r2SCAN meta-GGA run on GaP (F-43m, cubic), copper on the gallium sublattice at the Ga-core Lomer dislocation, Burgers vector 1/2⟨110⟩, line along ⟨110⟩, glide plane (001), core structure: 5/7 ring, one defect per 15.4 Å of line (remark: the crystal between the cell's cores is strongly sheared) finished: distance from Cu to its nearest atom (in the bulk, charge -2) = 2.26 Å, Löwdin charge of Cu (in the bulk, charge -2) = 0.78 e